DFT results

r2SCAN meta-GGA predicts that TbNiB4 (I4/mmm) has an ωp of 2.84 eV, an RMS Fermi velocity of 3.31 ×10⁵ m/s, a resistivity–mean free path product (ρλ) of 22.3 ×10⁻¹⁶ Ω m², a smallest principal plasma frequency of 2.80 eV, a maximum plasma frequency of 2.90 eV and a ρλ along the most favorable axis of 21.4 ×10⁻¹⁶ Ω m².

r2SCAN meta-GGA predicts that CaAgZn3 (I4mm) has an ωp of 6.80 eV, an RMS Fermi velocity of 8.51 ×10⁵ m/s, a resistivity–mean free path product (ρλ) of 9.65 ×10⁻¹⁶ Ω m², a smallest principal plasma frequency of 6.00 eV, a maximum plasma frequency of 7.17 eV and a ρλ along the most favorable axis of 8.56 ×10⁻¹⁶ Ω m².